Simulation summary

Crystal, Space group, System, Functional, Result
Sc3IrSi3, Pnma, 193Ir Mössbauer spectrum, r²SCAN, Ir Mössbauer isomer shift with respect to iridium metal 0.30 mm/s
orthorhombic ordered Mg2.5Zn2.5Pd, #71, -, r²SCAN, V_zz(Pd) 0.77 ×10²¹ V/m²; EFG asymmetry parameter η at the Pd site 0.53; absolute value of eQV_zz/h at the palladium nucleus 12.3 MHz; position of the highest-frequency peak in the palladium NQR spectrum 3.51 MHz
KCa2(HPO4)(H2PO4)3·2H2O, P1, -, r²SCAN, CBM effective mass 0.55 m_e
monoclinic SrSeO3, #14, -, r²SCAN, Se 4p electron count per atom (filled states) 2.1; mean energy of the filled selenium 4p states measured from the valence band edge -4.61 eV; O 2p electron count per atom (filled states) 5.0; mean energy of the filled oxygen 2p states measured from the valence band edge -2.29 eV